DFT results

the aqueous cleavage of the Si-Si bond of SiF2-Si on an edge of a ten-atom cage cut from silicon and capped with H, as on a (100) face (a cluster model of silicon) by F⁻ with NH4⁺, 3 further explicit waters, etchant at 1 mol/L, its parts already together, associative path by ωB97M-V/SMD//B3LYP-D4 (remark: this method missed its lab check) => activation free energy at 25 °C (largest rise from the reactants or any earlier minimum) 48.6 kJ mol⁻¹, log10 of the reaction rate per bond in 1/s from the Eyring equation at 25 °C with the preassociated etchant complex at 1 M 4.3
beta-Ga2O3 (C2/m), Fe on Ga's site next to Mg on Ga's site, charge 0, spin 2, on the Ga site with 6 O at a mean 2.00 Å and the Ga site with 6 O at a mean 2.00 Å, about C1 symmetry, nucleus: Mg with 6 O at 1.99 to 2.16 Å, part of the defect, 3.05 Å from the atom with the most spin by hybrid DFT (HSE06) (remark: the isotropic part lacks core polarization) => ²⁵Mg A-tensor eigenvalue closest to zero -0.38 MHz, intermediate-magnitude principal value of the ²⁵Mg hyperfine tensor -0.39 MHz, ²⁵Mg HFC principal component Aii (largest in magnitude) -0.98 MHz
hydroxylated monoclinic HfO2(-111), with 2.3 terminal OH and 2.3 bridging OH per nm², reaction O-HfCl3* + O → O-HfOCl2* + Cl (ligand's substitution by a radical; following O-H* + HfCl4 → O-HfCl3* + HCl; the grafted Hf is bonded to two O and one OH of the surface), 1.31 nm² cell by RPBE//r²SCAN+rVV10 (remark: not checked against measurements) => overall reaction energy ΔE (isolated reactants → isolated products) -0.73 eV
surface step SiBr3CH3* → SiBr3* + CH3* on molybdenum/silicon-terminated tetragonal MoSi2(110) by optB88-vdW//rev-vdW-DF2 (remark: the same calculation in rev-vdW-DF2 missed its lab check) => activation energy (Ea) relative to the adsorbed reactant state 1.73 eV, ETS − E(gas-phase reactant) -0.60 eV
a-SiO2 terminated by OH at an areal density of 4.1 nm⁻², band of the Si-O stretch of O bonded to Hf and Si (mixed with the C-C stretch of CH3 bonded to C; the higher in wavenumber of 2 such; 2 modes per cell) at the reacting site after the step O-H* + (O)2Hf(NEtMe)2* → (O)3Hf(NEtMe)* + HNEtMe (earlier: Hf(NEtMe)4 binds at O-H and loses NEtMe as HNEtMe, then the grafted group loses NEtMe as HNEtMe to another O-H), 1.5 nm² per periodic cell by r²SCAN+rVV10 (remark: not checked against measurements; one small patch, and a learned potential made the glass; the product may have lower forms) => IR band intensity per simulation cell (electric field along the surface normal) 310 km/mol
reaction SiH(CH3)2(OSiH3) + HF → SiHF(CH3)2 + SiH3(OH) in aqueous solution, in pure water, 1 M undissociated molecules, continuum solvation only by LC-ωPBE-D3(BJ)/SMD//B3LYP-D4 (remark: checked against only a few measurements; the continuum hydrates HF too weakly) => G(products) − G(reactants) at 25 °C -30.5 kJ mol⁻¹
Si3N4/GaN stack with interfaces on the polar GaN faces, N dangling bond (backed by three Ga) (charge 0; spin moment 1 μB; 1.0 Å into the GaN from the interface at the N face (000-1) of GaN; nearest its centre are N at 0.0 Å, Ga at 1.9 Å and Ga at 1.9 Å) in a stack by PBEsol on HSE06 geometries (remark: atoms' shifts narrowly missed their lab check; one small model of the interface) => initial-state N 1s BE shift due to the defect for the atom with the higher of 2 distinct values 3.1 Å from its center 0.20 eV, defect-induced N 1s BE shift without final-state effects (mean of 4 atoms 3.2 Å from the defect center, lower signed value of the 2 site types there) -0.05 eV, initial-state N 1s BE shift due to the defect for the atom with the higher of 2 distinct values 3.2 Å from its center 0.06 eV, defect-induced N 1s core-level binding-energy shift without final-state effects, for an individual atom 3.3 Å from the defect centre -0.05 eV
non-crystalline In-Ga oxide of metal composition In:Ga = 3:1, O atom (bonded to 4 In; 3.91 Å from the defect) at an O vacancy holding one H (charge +1; as H on metal; the missing O was bonded to 3 In and 1 Ga; nearest metals In at 2.1 Å, Ga at 2.2 Å, In at 2.2 Å, In at 2.5 Å and In at 3.4 Å) by DFT (r2SCAN) (remark: not checked against measurements; a learned potential made the glass; without the cell's charged background, about 0.2 eV higher per unit of positive charge; with the core hole its sign may differ) => initial-state O 1s binding energy relative to the average for oxygen in the defect-free film -0.25 eV, initial-state chemical shift of the O 1s XPS binding energy from the same atom's defect-free value 0.04 eV
Al diffusion along the Σ13 (31-40)[0001] symmetric tilt grain boundary in hcp Ru by DFT (PBEsol) (remark: the same calculation in r2SCAN missed its lab check) => Ea along [0001], with any defect formation energy included 2.95 eV, Ea along [5-720], with any defect formation energy included 3.01 eV, activation energy difference relative to bulk diffusion, along the easiest direction -2.08 eV, segregation-corrected activation energy difference, Qgb + E_seg − Q_bulk (easiest direction) -2.88 eV
MoS2 6-layer with stacking sequence AbA/BcB/AbA/CaC/AbA/BcB, stacking notation starts at the bottom, capitals mark anions by rev-vdW-DF2 with spin-orbit coupling (remark: not checked against measurements) => average electrostatic potential at the atoms of layer 2 relative to those of layer 1 (layers numbered from the bottom) -51.3 mV, average electrostatic potential at the atoms of layer 3 relative to those of layer 2 (layers numbered from the bottom) 61.7 mV, average electrostatic potential at the atoms of layer 4 relative to those of layer 3 (layers numbered from the bottom) 62.2 mV, average electrostatic potential at the atoms of layer 5 relative to those of layer 4 (layers numbered from the bottom) -62.3 mV, average electrostatic potential at the atoms of layer 6 relative to those of layer 5 (layers numbered from the bottom) -71.6 mV
reaction Sc(Me-amd)Cp2* → Sc(Me-amd)(Cp)* + (Cp)* on Sc/Si-terminated ScSi(010) (axes c < a < b), Me-amd: N,N'-dimethylacetamidinate by harmonic transition-state theory on RPBE//rev-vdW-DF2 (remark: an adsorbate's ring lies on the surface, and has nearly left its metal) => log10(kf/s⁻¹) at 200 °C 13.0, log10(kf/s⁻¹) at 300 °C 13.1, log10(kf/s⁻¹) at 400 °C 13.1
amorphous In-Ga-Zn oxide (In:Ga:Zn = 1:4:1), O atom (bonded to 3 Ga; 2.55 Å from the defect) at an O vacancy holding two H (charge 0; as two H on metals; the missing O was bonded to 3 Ga and 1 Zn; nearest metals Ga at 1.7 Å, Ga at 2.0 Å, Ga at 2.4 Å, Zn at 2.7 Å and Ga at 3.5 Å) by DFT (r2SCAN) (remark: not checked against measurements; a learned potential made the glass; with the core hole its sign may differ) => initial-state O 1s binding energy relative to the average for oxygen in the defect-free film -0.56 eV, initial-state chemical shift of the O 1s XPS binding energy from the same atom's defect-free value -0.26 eV
amorphous Ga-Zn oxide (Ga:Zn = 1:5), Zn atom (bonded to 4 O at 1.90 to 2.01 Å), defect-free, quenched sample 4 by r²SCAN with semicore states (remark: such values missed their lab check; a learned potential made the glass; the sign means little, as η is near 1) => C_Q (e²qQ/h) of ⁶⁷Zn -11.5 MHz
wurtzite AlN (P63mc), Li on Al's site next to Sc on Al's site, charge -1, spin 1/2, about Cs symmetry, nucleus: N with 3 Al at 1.82 to 1.85 Å and 1 Li at 1.95 Å, 3.21 Å from the atom with the most spin, mean of 2 alike by r²SCAN on HSE06 geometries (remark: in a test radical the isotropic part was over 25% off the all-electron value) => isotropic part of the nitrogen-14 hyperfine tensor 6.35 MHz, ¹⁴N dipolar HFCC A_dip (A∥ = A_iso + 2A_dip) 3.78 MHz
Ir(111), with a quarter layer of O in fcc hollows (2×2), band of the C-H stretch of CH bonded to two C and Ru (the higher in wavenumber of 2 such; 7 modes per cell) at the reacting site after the step Ru(EtCp)2 → C14H17Ru* + H* (Ru(EtCp)2 dissociates at a C-H bond of an ethyl's CH3), 1.0 nm² cell by DFT (PBEsol) (remark: not checked against measurements; the product may have lower forms) => IR band intensity per simulation cell (electric field along the surface normal) 7.5 km/mol
reaction MoO2I2(g) + 2 N2H4(g) → Mo(s) + 2 H2(g) + I2(g) + 2 N2(g) + 2 H2O(g) by ωB97M-V with measured sublimation enthalpies (remark: this method missed its lab check) => ΔH_rxn(298 K) -2.56 eV
IrO2 (P42/mnm), Sn on O's site by DFT (r2SCAN) => Bader charge on Sn 1.77 e, local magnetic moment on Sn 0 μ_B, trace of the relaxation volume tensor 15.4 Å³, minimum Sn-O distance 2.03 Å, minimum Sn-Ir distance 2.42 Å
W(110) with half a monolayer of O adsorbed at three-fold hollows in a (2×1) pattern, surface W atom (bonded to 2 O and 10 W, and to N of the adsorbate; 1.0 Å below the adsorbate-free surface's top heavy atom) beside the adsorbed product of the step Hf(NMe2)4 → Hf(NMe2)3* + NMe2*, at a coverage of 0.88/nm² by r²SCAN on r²SCAN+rVV10 geometries (remark: the product may have lower forms) => Bader effective charge of tungsten in the ground state 0.85 e, final-state partial charge on W from Bader analysis, including the charge of the core hole 0.31 e
wet-etch reaction in which aqueous F⁻ breaks the Si-Si bond of silicon modeled as a Si(OH)3-SiH2F cluster, with 3 extra explicit water molecules and 1 M etchant, via an associative route by ωB97M-V/SMD//B3LYP-D4 (remark: this method missed its lab check) => G_rel of the reactant complex (RC) at 25 °C, with the infinitely separated reactants set to zero 13.3 kJ mol⁻¹, free energy of the Si–F bond-forming transition state TS1 relative to the isolated reactants at 25 °C 25.3 kJ mol⁻¹, Gibbs energy of the addition intermediate at 25 °C measured from the isolated reactants 16.6 kJ mol⁻¹, G_rel(TS2) for Si-Si scission and H transfer (T = 25 °C, isolated reactants = 0) 43.9 kJ mol⁻¹, G_rel of the product complex (25 °C, reference: infinitely separated reactants) -99.1 kJ mol⁻¹
atomic H adsorbed on Al/Ni-terminated NiAl(110) precovered with 2.4 dmap per nm², 1.64 nm² cell, dmap: 1-dimethylamino-2-propoxide by r²SCAN+rVV10//rev-vdW-DF2 (remark: the same calculation in rev-vdW-DF2 missed its lab check on clean surfaces; the layer rearranges into a lower form than its reference; the clean surface's cell may differ in width) => shift in adsorption energy vs. the clean surface (positive if weaker) -0.02 eV
amorphous In-Ga oxide (In:Ga = 1:1), Ga atom (bonded to 5 O; 3.69 Å from the defect) at an O vacancy holding one H (charge +1; as H on metal; the missing O was bonded to 3 Ga; nearest metals Ga at 1.7 Å, Ga at 2.0 Å, Ga at 2.3 Å, Ga at 3.3 Å and In at 3.5 Å) by HSE06 on r²SCAN geometries (remark: such values missed their lab check; a learned potential made the glass) => ⁷¹Ga QCC (C_Q) -25.2 MHz
monoclinic ZrO2 (No. 14), oxygen interstitial (O_i), spin magnetic moments of 1 and 0 μB in charge states +1 and 0, respectively by DD-r²SCAN (remark: one charge is never the lowest (negative U); one vibration describes it poorly; from an extrapolated curve; such barriers missed their lab check, and real ones can be far lower) => Marcus-theory energy barrier to electron capture, initial charge +1 1.52 eV
amorphous In-Ga-Zn-O (In:Ga:Zn = 2:3:1), Ga atom (bonded to 4 O; to 5 O without the defect; 3.54 Å from the defect) at interstitial H (charge -1; as a hydroxyl; nearest metals Ga at 2.4 Å, Ga at 2.5 Å, In at 2.6 Å, Ga at 2.7 Å and In at 2.9 Å) by LAK on r²SCAN geometries (remark: such values missed their lab check; a learned potential made the glass; it may ionize in a larger cell; metals trap two of the electrons, and in HSE06 such forms are almost never as stable as charge +1; the sign means little, as η is near 1) => ⁷¹Ga QCC (C_Q) 17.9 MHz
bare wurtzite ZnO(10-10), ordered monolayer of the thiol C11H24OS (R-SH → RS* + H*, R = 11-hydroxyundecyl, H* on a surface anion), 2.98 molecules per nm², 1 per cell by r²SCAN+rVV10 on rev-vdW-DF2 geometries (remark: this kind of calculation missed its lab check; such changes were mostly too negative) => surface-dipole contribution to the work function change on coating (vacuum-level step, no band bending) -1.69 eV